Compound  Case  Theory  Hirshfeld ρs of the terminal H at the central Sc
gaseous ScCp2H⁻  doublet, anion of: bis(cyclopentadienyl)hydridoscandium  ωB97X-D3(BJ)  0.00